Computed values

According to r2SCAN+rVV10, a C atom (bonded to 3 H and C) of intact adsorbed acetic acid on uncovered (111) face of rhodium (adsorption density 1.01 nm⁻²) has a carbon–hydrogen bond length of 1.09 Å, a carbon–carbon bond length of 1.49 Å and a Δz above the uppermost heavy atom of the adsorbate-free surface of 4.5 Å.
At the r2SCAN+rVV10 level, a C atom (bonded to H, 2 C and Ru; C-C 1.42 to 1.43 Å, C-Ru 2.22 Å; one of 3 alike) of intact adsorbed Ru(EtCp)2 on pristine RuAl(110) (adsorption density 1.00 nm⁻²) (remark: partly dissociated, with a bond stretched by over 18%; at best metastable, as a reacted form is lower) shows a carbon–hydrogen bond length of 1.08 Å and a Δz above the uppermost heavy atom of the adsorbate-free surface of 4.2 Å.
According to r2SCAN+rVV10, a C atom (bonded to 3 H and C; 2.9 Å above the adsorbate-free surface's top heavy atom) of intact adsorbed AlEt3 on bare (0001) surface of α-Al2O3 (adsorption density 0.73 nm⁻²) (remark: at best metastable, as a reacted form is lower) has a carbon–hydrogen bond length of 1.09 Å and a carbon–carbon bond length of 1.54 Å.
According to r2SCAN+rVV10, a C atom (bonded to 3 H and C; one of 3 alike) of gaseous triethylantimony (SbEt3) (isolated molecular species) has a carbon–hydrogen bond length of 1.09 Å and a carbon–carbon bond length of 1.52 Å.
At the r2SCAN+rVV10 level, a C atom (in C2H5Ga; bonded to 2 H, C and Ga) of reacted GaEt3 (split into C2H5Ga (on Ir and O), C2H5 (on O) and C2H5 (on Ir)) on Ir(111), with a quarter layer of O in fcc hollows (2×2) (coverage 0.98 per nm²) (remark: other products may be lower) shows a carbon–hydrogen bond length of 1.09 Å, a carbon–carbon bond length of 1.53 Å, a carbon–gallium bond length of 1.96 Å and a Δz above the uppermost heavy atom of the adsorbate-free surface of 2.5 Å.
At the r2SCAN+rVV10 level, a C atom (in C3H7Cl2Si; bonded to 3 H and C) of reacted Si(nPr)Cl3 (split into C3H7Cl2Si (on Ru) and Cl (on Ru)) on bare Ru(0001) (coverage 0.99 per nm²) (remark: other products may be lower) shows a carbon–hydrogen bond length of 1.09 Å, a carbon–carbon bond length of 1.52 Å and a Δz above the uppermost heavy atom of the adsorbate-free surface of 4.9 Å.
According to r2SCAN+rVV10, a C atom (bonded to H, 2 C and Ru; one of 5 alike) of intact adsorbed RuCp2 on pristine AlN(10-10) (adsorption density 1.08 nm⁻²) (remark: partly dissociated, with a bond stretched by over 18%) has a carbon–hydrogen bond length of 1.08 Å, a carbon–carbon bond length of 1.43 Å, a carbon–ruthenium bond length of 2.14 Å and a Δz above the uppermost heavy atom of the adsorbate-free surface of 3.8 Å.
According to r2SCAN+rVV10, a C atom (bonded to H, 2 C and Ga; one of 3 alike) of gaseous triisopropylgallium (Ga(iPr)3) (isolated molecular species) has a carbon–hydrogen bond length of 1.10 Å, a carbon–carbon bond length of 1.53 Å and a carbon–gallium bond length of 1.99 Å.
At the r2SCAN+rVV10 level, a C atom (in C3H9Si; bonded to 3 H and Si; one of 3 alike) of reacted SiMe3Cl (split into C3H9Si (on O) and Cl (on Mo)) on half-monolayer (2×1) phase of O in triply coordinated sites on Mo(110) (adsorption density 0.89 nm⁻²) (remark: other products may be lower) shows a carbon–hydrogen bond length of 1.09 Å, a carbon–silicon bond length of 1.86 Å and a Δz above the uppermost heavy atom of the adsorbate-free surface of 2.4 Å.
At the r2SCAN+rVV10 level, a C atom (in C11H24HfN3; bonded to H, 2 C and Hf; one of 5 alike) of reacted HfCp(NMe2)3 (turned into C11H24HfN3 (with H from the slab, on O)) on non-crystalline SiO2 carrying 4.1 OH per nm² of surface (adsorption density 0.69 nm⁻²) (remark: one small patch, and a learned potential made the glass; the surface is metastable, as it has a lower form; other products may be lower) shows a carbon–hydrogen bond length of 1.08 Å, a carbon–carbon bond length of 1.41 Å, a carbon–hafnium bond length of 2.50 Å and a Δz above the uppermost heavy atom of the adsorbate-free surface of 3.1 Å.
At the r2SCAN+rVV10 level, a C atom (bonded to H and 2 C; the highest in binding energy of 3 such; one of 3 alike) of gaseous triphenylbismuth (BiPh3) (isolated molecular species) shows a carbon–hydrogen bond length of 1.08 Å and a carbon–carbon bond length of 1.39 Å.
According to r2SCAN+rVV10, a C atom (in C7H18NSi, which has no bond to the surface; bonded to 2 H and 2 C; one of 2 alike) of reacted trimethyl(pyrrolidino)silane (turned into C7H18NSi (with H from the slab, with no bond to the surface)) on TiN(111) slab capped by a complete O plane in place of the next N plane, with one O–H bond per three capping O atoms (adsorption density 1.08 nm⁻²) (remark: an idealized termination; other products may be lower) has a carbon–hydrogen bond length of 1.09 Å, a min. C-C bond distance of 1.52 Å, an upper end of the C–C bond-length range of 1.53 Å and a Δz above the uppermost heavy atom of the adsorbate-free surface of 2.8 Å.
At the r2SCAN+rVV10 level, a C atom (bonded to 3 H and N) of intact adsorbed HNEtMe on clean Si(100)-p(2×2) with buckled dimers (adsorption density 0.85 nm⁻²) shows a carbon–hydrogen bond length of 1.09 Å, a carbon–nitrogen bond length of 1.49 Å and a Δz above the uppermost heavy atom of the adsorbate-free surface of 2.4 Å.
According to r2SCAN+rVV10, a C atom (in C2H6In; bonded to 3 H and In; one of 2 alike) of reacted InMe3 (split into C2H6In (on O) and CH3 (on Zn)) on hydroxylated wurtzite ZnO(0001), with 5.6 bridging OH per nm² (coverage 0.92 per nm²) (remark: the slab has an unscreened polarization field; other products may be lower) has a carbon–hydrogen bond length of 1.09 Å, a carbon–indium bond length of 2.16 Å and a Δz above the uppermost heavy atom of the adsorbate-free surface of 3.5 Å.
According to r2SCAN+rVV10, a C atom (in C8H10O2Ru; bonded to 2 H, C and Ru; one of 2 alike) of the adsorbed product of the step Ru(dmbd)(CO)3 → Ru(dmbd)(CO)2* + CO* (dmbd = 2,3-dimethylbutadiene) on uncovered (111) face of platinum (adsorption density 0.94 nm⁻²) (remark: the program warned about the relaxation's electronic state; the product may have lower forms) has a carbon–hydrogen bond length of 1.08 Å, a carbon–carbon bond length of 1.41 Å, a carbon–ruthenium bond length of 2.26 Å and a Δz above the uppermost heavy atom of the adsorbate-free surface of 3.3 Å.
At the r2SCAN+rVV10 level, a C atom (bonded to H and 2 C, and to Cu of the surface; one of 2 alike) of intact adsorbed MgCp2 on uncovered (111) face of copper (adsorption density 1.14 nm⁻²) (remark: partly dissociated, with a bond stretched by over 18%; at best metastable, as a reacted form is lower) shows a carbon–hydrogen bond length of 1.09 Å, a carbon–carbon bond length of 1.42 Å, a d(C–Cu_surf) of 2.28 Å and a Δz above the uppermost heavy atom of the adsorbate-free surface of 2.4 Å.
According to r2SCAN+rVV10, a C atom (bonded to 2 H and C, and to Ga of the surface) of intact adsorbed C2H4 on non-crystalline InGaZnO4 carrying 6.9 OH per nm² of surface (adsorption density 0.86 nm⁻²) (remark: one small patch, and a learned potential made the glass; the surface is metastable, as it has a lower form; a bond of the surface opens) has a carbon–hydrogen bond length of 1.09 Å, a carbon–carbon bond length of 1.53 Å, a d(C–Ga_surf) of 1.97 Å and a Δz above the uppermost heavy atom of the adsorbate-free surface of 0.7 Å.
At the r2SCAN+rVV10 level, a C atom (bonded to H, C and N) of intact adsorbed pyrrole on clean C54 TiSi2(001) surface (adsorption density 0.64 nm⁻²) (remark: the thin slab distorts; the surface is metastable, as it has a lower form) shows a carbon–hydrogen bond length of 1.08 Å, a carbon–carbon bond length of 1.34 Å, a carbon–nitrogen bond length of 1.44 Å and a Δz above the uppermost heavy atom of the adsorbate-free surface of 3.0 Å.
At the r2SCAN+rVV10 level, a C atom (in CH3O3S; bonded to 3 H and S) of reacted MeSO3H (split into CH3O3S (on Hf) and H (on O)) on OH-terminated m-HfO2(-111) (terminal OH: 2.3 nm⁻², bridging OH: 2.3 nm⁻²) (adsorption density 0.76 nm⁻²) (remark: other products may be lower) shows a carbon–hydrogen bond length of 1.09 Å, a carbon–sulfur bond length of 1.76 Å and a Δz above the uppermost heavy atom of the adsorbate-free surface of 2.6 Å.
According to r2SCAN+rVV10, a C atom (bonded to 3 H and O) of intact adsorbed MeOH on bare Al(111) (coverage 0.91 per nm²) has a carbon–hydrogen bond length of 1.09 Å, a carbon–oxygen bond length of 1.45 Å and a Δz above the uppermost heavy atom of the adsorbate-free surface of 3.2 Å.
At the r2SCAN+rVV10 level, a C atom (bonded to 3 H and C; one of 2 alike) of intact adsorbed iPrOH on clean Ge(100)-p(2×2) with buckled dimers (adsorption density 0.78 nm⁻²) shows a carbon–hydrogen bond length of 1.09 Å, a carbon–carbon bond length of 1.51 Å and a Δz above the uppermost heavy atom of the adsorbate-free surface of 1.9 Å.
According to r2SCAN+rVV10, a C atom (bonded to H, 2 C and Y; one of 15 alike) of gaseous tris(cyclopentadienyl)yttrium (YCp3) (isolated molecular species) has a carbon–hydrogen bond length of 1.08 Å, a min. C-C bond distance of 1.41 Å, an upper end of the C–C bond-length range of 1.42 Å and a carbon–yttrium bond length of 2.66 Å.
At the r2SCAN+rVV10 level, a C atom (in C11H24HfN3; bonded to H, 2 C and Hf; one of 5 alike) of reacted HfCp(NMe2)3 (turned into C11H24HfN3 (with H from the slab, on O)) on ZrO2(-111) (monoclinic, hydroxylated, bridging OH at 4.5 nm⁻²) (adsorption density 0.75 nm⁻²) (remark: other products may be lower) shows a carbon–hydrogen bond length of 1.08 Å, a min. C-C bond distance of 1.41 Å, an upper end of the C–C bond-length range of 1.42 Å, a carbon–hafnium bond length of 2.53 Å and a Δz above the uppermost heavy atom of the adsorbate-free surface of 5.2 Å.
At the r2SCAN+rVV10 level, a C atom (in C3H9HfO3; bonded to 3 H and O; one of 3 alike) of the adsorbed product of the step N-H* + Hf(OMe)4 → N-Hf(OMe)3* + MeOH on β-Si3N4(0001) (6.0 NH2/nm², 6.0 NH/nm²) (adsorption density 0.67 nm⁻²) (remark: the product may have lower forms) shows a carbon–hydrogen bond length of 1.10 Å, a carbon–oxygen bond length of 1.39 Å and a Δz above the uppermost heavy atom of the adsorbate-free surface of 3.5 Å.
At the r2SCAN+rVV10 level, a C atom (bonded to 3 H and C) of intact adsorbed HNEtMe on clean (010)-oriented NiSi surface (Pnma convention, b shorter than a and c) (adsorption density 0.89 nm⁻²) (remark: the thin slab distorts; the surface is metastable, as it has a lower form) shows a carbon–hydrogen bond length of 1.09 Å, a carbon–carbon bond length of 1.51 Å and a Δz above the uppermost heavy atom of the adsorbate-free surface of 3.7 Å.
At the r2SCAN+rVV10 level, a C atom (bonded to H and 2 C) of gaseous 4-methylamino-3-penten-2-one (Hacnac) (isolated molecule) shows a carbon–hydrogen bond length of 1.08 Å, a min. C-C bond distance of 1.38 Å and an upper end of the C–C bond-length range of 1.43 Å.
At the r2SCAN+rVV10 level, a C atom (bonded to 3 H and C) of gaseous 1-methylcyclopentadiene (MeCpH) (isolated molecular species) shows a carbon–hydrogen bond length of 1.09 Å and a carbon–carbon bond length of 1.49 Å.
At the r2SCAN+rVV10 level, a C atom (bonded to 3 H and C) of gaseous iodoethane (EtI) (isolated molecule) shows a carbon–hydrogen bond length of 1.09 Å and a carbon–carbon bond length of 1.51 Å.
At the r2SCAN+rVV10 level, a C atom (bonded to 3 H and O; one of 4 alike) of gaseous tetramethoxysilane (Si(OMe)4) (isolated molecular species) shows a carbon–hydrogen bond length of 1.09 Å and a carbon–oxygen bond length of 1.42 Å.
According to r2SCAN+rVV10, a C atom (in C6H6N; bonded to H and 2 C; C-C 1.39 to 1.40 Å) of the adsorbed product of the step OH* + aniline → NHPh* + H2O on (111) facet of Y2O3 in the bixbyite structure, hydroxylated to 3.1 bridging OH per nm² (adsorption density 0.52 nm⁻²) (remark: the product may have lower forms) has a carbon–hydrogen bond length of 1.08 Å and a Δz above the uppermost heavy atom of the adsorbate-free surface of 1.5 Å.
According to r2SCAN+rVV10, a C atom (in C6H15NSi; bonded to 3 H and C; one of 3 alike) of reacted SiH3(NiPr2) (split into C6H16NSi (on W) and H (on W)) on bare W(110) (coverage 0.88 per nm²) (remark: other products may be lower) has a carbon–hydrogen bond length of 1.09 Å, a carbon–carbon bond length of 1.53 Å and a Δz above the uppermost heavy atom of the adsorbate-free surface of 4.5 Å.
According to r2SCAN+rVV10, a C atom (bonded to 3 H and O; one of 5 alike) of gaseous pentamethoxotantalum (Ta(OMe)5) (isolated molecular species) has a carbon–hydrogen bond length of 1.09 Å and a carbon–oxygen bond length of 1.41 Å.